{"compound": "Zr3Nb2Si3C", "space_group": "Pc", "method": "r2SCAN", "net moment [μB/atom]": 0.00}
{"compound": "ThAgTl intermetallic", "space_group": "P63mc", "method": "PBEsol", "energy of formation [eV/atom]": -0.20}
{"compound": "La2CF", "space_group": "R-3m", "method": "PBEsol", "resistivity at 300 K of a square wire 8 nm wide [μΩ cm]": 44.2}
{"compound": "ordered Hf0.5Zr0.5OSe", "space_group": "P4mm", "method": "r2SCAN with independent particles and HSE06's gap, where absorption reaches 1 per μm", "remark": "0.37 eV above the gap", "photon energy at which absorption reaches 1 per μm [eV]": 2.59}
{"compound": "HB4O5F3", "space_group": "P21", "method": "the Bethe-Salpeter equation (on r2SCAN's bands)", "total oscillator strength of the first bright exciton [per nm³]": 0.12, "height of the lowest singlet exciton above the lowest triplet [meV]": 299.4, "best-polarised oscillator strength of the first bright exciton [per nm³]": 0.4, "binding energy of the lowest singlet exciton by the Bethe-Salpeter equation [eV]": 1.629, "height of the first bright exciton above the lowest singlet [meV]": 0.000, "separation of the lowest singlet from the first that isn't dark [meV]": 0.000}
{"compound": "lanthanum rhodium germanide (LaRh2Ge2)", "space_group": "I4/mmm", "method": "r2SCAN", "energy of formation [eV/atom]": -0.97}
{"compound": "Tl5Se2Cl", "space_group": "P4/ncc", "method": "r2SCAN+rVV10", "theoretical band gap [eV]": 0.56}
{"compound": "sodium platinum fluoride (Na2PtF6)", "space_group": "P321", "method": "r2SCAN", "static permittivity": 4.6}
{"compound": "RhTaO4", "space_group": "P-421m", "method": "r2SCAN+rVV10", "energy of formation [eV/atom]": -2.24}
{"compound": "lithium beryllium fluoride (LiBeF3)", "space_group": "C2/c", "method": "r2SCAN+rVV10", "static permittivity": 5.8}
{"compound": "NaSnP", "space_group": "R3m", "method": "r2SCAN, of the electrons alone, at long wavelengths", "refractive index": 2.995, "birefringence": 0.668}
{"compound": "strontium scandium tantalum oxide (Sr2ScTaO6)", "space_group": "I4/m", "method": "HSE06", "net moment [μB/atom]": 0.00}